When Ga3AlNAs3 (Cm, No. 8) is calculated with r²SCAN, the computed band gap is 0.00 eV.
We ran PET-OMAD-S (machine-learned potential) on Sc3RuRh2Ga3 (P-62m, No. 189) and found that its E_f is -0.79 eV/atom.